Relaxed structures from a DFT study of the step Ge2H6(g) → Ge2H5* + H* (at two bonded surface atoms (bare Si and bare Si)) on otherwise H-covered Si(110)

They can include metastable forms, forms that only their symmetry keeps from distorting, and reference structures, such as a clean host or a free molecule. Many lattices were held, and may come from another functional. Learned potentials proposed many of the starting structures, and made any amorphous part.

A slab (2 Ge, 28 H and 60 Si atoms), relaxed in r2SCAN+rVV10 with the first 24 atoms held:
90
Lattice="11.5311 0 0 0 10.8716 0 0 0 24" pbc="T T F"
H 0 0.499 4.75
H 3.844 0.499 4.75
H 7.687 0.499 4.75
H 1.922 3.578 4.75
H 5.766 3.578 4.75
H 9.609 3.578 4.75
H 0 5.934 4.75
H 3.844 5.934 4.75
H 7.687 5.934 4.75
H 1.922 9.014 4.75
H 5.766 9.014 4.75
H 9.609 9.014 4.75
Si 0 1.359 5.967
Si 3.844 1.359 5.967
Si 7.687 1.359 5.967
Si 1.922 2.718 5.967
Si 5.766 2.718 5.967
Si 9.609 2.718 5.967
Si 0 6.795 5.967
Si 3.844 6.795 5.967
Si 7.687 6.795 5.967
Si 1.922 8.154 5.967
Si 5.766 8.154 5.967
Si 9.609 8.154 5.967
Si 3.844 0.001 7.887
Si 1.924 4.076 7.877
Si 5.764 4.076 7.878
Si 9.609 4.077 7.877
Si 0.001 5.433 7.876
Si 3.844 5.435 7.878
Si 7.687 5.434 7.878
Si 1.923 9.515 7.877
Si 5.764 9.514 7.877
Si 9.61 9.516 7.875
Si 0.001 10.87 7.876
Si 7.686 10.869 7.876
Si 0 1.357 9.792
Si 3.845 1.351 9.82
Si 7.684 1.356 9.792
Si 1.925 2.712 9.79
Si 5.763 2.716 9.796
Si 9.607 2.709 9.788
Si -0.001 6.798 9.788
Si 3.843 6.799 9.793
Si 7.69 6.801 9.789
Si 1.922 8.157 9.793
Si 5.765 8.156 9.794
Si 9.611 8.158 9.791
Si 0 0 11.713
Si 1.921 4.083 11.694
Si 5.77 4.093 11.699
Si 9.607 4.068 11.701
Si 3.842 5.443 11.711
Si 7.695 5.438 11.701
Si 11.523 5.425 11.693
Si 1.918 9.508 11.718
Si 5.769 9.507 11.719
Si 9.61 9.512 11.713
Si 7.688 10.87 11.712
Si 3.846 10.861 11.755
Si 0.007 1.374 13.618
Si 7.685 1.375 13.613
Si 1.926 2.722 13.599
Si 5.768 2.73 13.6
Si 9.611 2.709 13.616
Si 3.836 6.804 13.628
Si 7.69 6.791 13.615
Si 11.515 6.776 13.604
Si 1.895 8.12 13.611
Si 5.77 8.13 13.62
Si 9.607 8.136 13.616
Si 3.851 1.385 13.657
H 0.019 0.502 14.833
H 7.688 0.502 14.826
H 1.919 3.606 14.804
H 5.772 3.589 14.825
H 9.609 3.586 14.827
H 3.837 5.924 14.837
H 7.694 5.914 14.826
H 11.515 5.904 14.819
H 1.836 8.984 14.825
H 5.797 9.003 14.833
H 9.618 9 14.835
Ge 4.005 0.478 15.866
H 3.438 9.94 16.044
H 5.49 0.42 16.251
H 1.391 1.982 17.147
H 3.424 3.402 17.218
Ge 2.899 1.979 17.397
H 3.155 1.537 18.839

A slab (2 Ge, 28 H and 60 Si atoms), relaxed in rev-vdW-DF2 with the first 24 atoms held:
90
Lattice="11.5311 0 0 0 10.8716 0 0 0 24" pbc="T T F"
H 0 0.499 4.75
H 3.844 0.499 4.75
H 7.687 0.499 4.75
H 1.922 3.578 4.75
H 5.766 3.578 4.75
H 9.609 3.578 4.75
H 0 5.934 4.75
H 3.844 5.934 4.75
H 7.687 5.934 4.75
H 1.922 9.014 4.75
H 5.766 9.014 4.75
H 9.609 9.014 4.75
Si 0 1.359 5.967
Si 3.844 1.359 5.967
Si 7.687 1.359 5.967
Si 1.922 2.718 5.967
Si 5.766 2.718 5.967
Si 9.609 2.718 5.967
Si 0 6.795 5.967
Si 3.844 6.795 5.967
Si 7.687 6.795 5.967
Si 1.922 8.154 5.967
Si 5.766 8.154 5.967
Si 9.609 8.154 5.967
Si 0.001 0.002 7.889
Si 3.844 0.004 7.899
Si 7.686 0.001 7.889
Si 1.924 4.072 7.89
Si 5.764 4.073 7.891
Si 9.609 4.074 7.891
Si 0.001 5.437 7.89
Si 3.844 5.438 7.892
Si 7.687 5.437 7.89
Si 1.923 9.512 7.89
Si 5.765 9.511 7.89
Si 9.61 9.514 7.888
Si 3.844 1.346 9.844
Si 0.001 1.354 9.819
Si 7.683 1.352 9.817
Si 1.925 2.713 9.814
Si 5.762 2.716 9.819
Si 9.607 2.71 9.813
Si -0.001 6.798 9.813
Si 3.844 6.798 9.818
Si 7.691 6.8 9.813
Si 1.923 8.16 9.819
Si 5.766 8.158 9.818
Si 9.611 8.161 9.816
Si 7.687 0.002 11.75
Si 1.921 4.079 11.728
Si 5.77 4.09 11.732
Si 9.607 4.063 11.737
Si 3.842 5.447 11.747
Si 7.696 5.441 11.735
Si 11.523 5.429 11.728
Si 0.001 0.004 11.753
Si 1.918 9.504 11.757
Si 5.769 9.502 11.757
Si 9.61 9.508 11.751
Si 3.846 10.863 11.792
Si 0.009 1.37 13.674
Si 3.852 1.38 13.71
Si 7.686 1.371 13.668
Si 1.927 2.728 13.651
Si 5.769 2.736 13.651
Si 9.612 2.715 13.671
Si 3.835 6.797 13.685
Si 7.69 6.782 13.669
Si 11.514 6.768 13.657
Si 1.893 8.122 13.666
Si 5.771 8.13 13.674
Si 9.607 8.139 13.671
H 0.021 0.481 14.893
H 7.69 0.481 14.884
H 1.919 3.634 14.855
H 5.772 3.616 14.877
H 9.61 3.612 14.883
H 3.837 5.897 14.895
H 7.696 5.886 14.881
H 11.515 5.877 14.873
H 1.83 9.003 14.883
H 5.802 9.018 14.89
H 9.618 9.023 14.893
Ge 4.009 0.452 15.927
H 3.435 9.903 16.1
H 5.507 0.393 16.313
H 1.369 1.965 17.2
H 3.414 3.403 17.265
Ge 2.888 1.968 17.459
H 3.142 1.539 18.917

A slab (2 Ge, 28 H and 60 Si atoms), relaxed in PBEsol with the first 24 atoms held:
90
Lattice="11.5311 0 0 0 10.8716 0 0 0 24" pbc="T T F"
H 0 0.499 4.75
H 3.844 0.499 4.75
H 7.687 0.499 4.75
H 1.922 3.578 4.75
H 5.766 3.578 4.75
H 9.609 3.578 4.75
H 0 5.934 4.75
H 3.844 5.934 4.75
H 7.687 5.934 4.75
H 1.922 9.014 4.75
H 5.766 9.014 4.75
H 9.609 9.014 4.75
Si 0 1.359 5.967
Si 3.844 1.359 5.967
Si 7.687 1.359 5.967
Si 1.922 2.718 5.967
Si 5.766 2.718 5.967
Si 9.609 2.718 5.967
Si 0 6.795 5.967
Si 3.844 6.795 5.967
Si 7.687 6.795 5.967
Si 1.922 8.154 5.967
Si 5.766 8.154 5.967
Si 9.609 8.154 5.967
Si 0.001 -0.001 7.877
Si 3.844 0.003 7.888
Si 1.924 4.075 7.879
Si 5.764 4.076 7.879
Si 9.609 4.077 7.878
Si 0.001 5.434 7.877
Si 3.843 5.436 7.879
Si 7.687 5.435 7.879
Si 1.923 9.515 7.878
Si 5.764 9.514 7.878
Si 9.61 9.516 7.876
Si 7.686 10.87 7.877
Si 0.001 1.357 9.795
Si 3.845 1.351 9.822
Si 7.684 1.356 9.794
Si 1.925 2.713 9.794
Si 5.763 2.716 9.797
Si 9.607 2.71 9.79
Si 0 6.799 9.791
Si 3.843 6.799 9.794
Si 7.69 6.802 9.791
Si 1.922 8.157 9.795
Si 5.765 8.156 9.795
Si 9.611 8.159 9.793
Si 0 0.001 11.716
Si 7.688 0 11.715
Si 1.921 4.082 11.701
Si 5.77 4.094 11.701
Si 9.606 4.068 11.705
Si 3.842 5.443 11.713
Si 7.694 5.44 11.704
Si 11.523 5.427 11.698
Si 1.918 9.508 11.721
Si 5.769 9.507 11.72
Si 9.61 9.512 11.715
Si 3.846 10.862 11.757
Si 0.005 1.375 13.622
Si 7.682 1.376 13.617
Si 1.927 2.719 13.607
Si 5.766 2.73 13.603
Si 9.609 2.711 13.62
Si 3.837 6.804 13.629
Si 7.689 6.794 13.62
Si 11.515 6.778 13.609
Si 1.898 8.122 13.615
Si 5.768 8.133 13.624
Si 9.608 8.138 13.62
Si 3.851 1.38 13.662
H 0.014 0.495 14.849
H 7.68 0.496 14.843
H 1.922 3.605 14.829
H 5.77 3.6 14.837
H 9.608 3.597 14.84
H 3.838 5.915 14.848
H 7.695 5.907 14.841
H 11.515 5.897 14.834
H 1.851 8.994 14.842
H 5.786 9.019 14.846
H 9.618 9.013 14.848
Ge 4.009 0.453 15.861
H 3.424 9.912 16.017
H 5.504 0.384 16.236
H 1.388 1.941 17.147
H 3.423 3.381 17.216
Ge 2.903 1.948 17.396
H 3.165 1.505 18.844
